{"compound": "ordered AlSnSe1.5S0.5", "space_group": "Fmm2", "method": "LDA", "remark": "without LO-TO splitting", "highest zone-center phonon [cm-1]": 443}
{"compound": "silver lithium magnesium oxide AgLiMgO2", "space_group": "C2/m", "method": "HSE06", "volume [Å³/atom]": 11.0}
{"compound": "Zr-Cd-Ga compound Zr4CdGa", "space_group": "I422", "method": "r2SCAN+SOC", "computed band gap [eV]": 0.00}
{"compound": "AgAuTe2", "space_group": "P3m1", "method": "PBEsol", "resistivity at 300 K [μΩ cm]": 58.9}
{"compound": "ordered Cd0.5Zn0.5S0.5Se0.5", "space_group": "P-4m2", "system": "using the MgZnSSe cell parameters", "method": "r2SCAN", "remark": "without LO-TO splitting", "highest zone-center phonon [cm-1]": 315}
{"compound": "Y-Cu-In compound YCuIn5", "space_group": "P4/mmm", "method": "PET-OMAD-S (machine-learned potential)", "formation energy [eV/atom]": -0.26}
{"compound": "Zn6SeTe5", "space_group": "P-4m2", "method": "TASK", "electron effective mass [m_e]": 0.16}
{"compound": "rock-salt hafnium carbide", "space_group": "Fm-3m", "method": "PET-OMAD-S (machine-learned potential)", "Poisson's ratio (Hill average)": 0.215, "longitudinal speed of sound in a polycrystal [km/s]": 5.841, "transverse speed of sound in a polycrystal [km/s]": 3.520, "elastic Debye temperature [K]": 502.7, "observed": "Poisson's ratio 0.166 (ceramic), Debye temperature 549 K (calorimetric, per gram-atom of alloy, low-temperature heat capacity)"}
{"compound": "Ta-Ru-Cu compound TaRuCu", "space_group": "I4mm", "method": "PBEsol", "remark": "without LO-TO splitting", "highest zone-center phonon [cm-1]": 238}
{"compound": "La-Y-Rh-Cu compound LaYRhCu", "space_group": "Amm2", "method": "AM05", "remark": "doubtful: it includes the strain energy of another functional's geometry", "formation energy [eV/atom]": -0.43}
{"compound": "ordered BeSn0.5Si0.5P2", "space_group": "I-4", "method": "PBEsol", "computed smallest direct gap [eV]": 1.142}
{"compound": "ordered Mg0.25Cd0.75Se0.25Te0.75", "space_group": "P3m1", "method": "LDA", "lowest optical phonon at the zone centre (negative if imaginary) [cm⁻¹]": 20.93}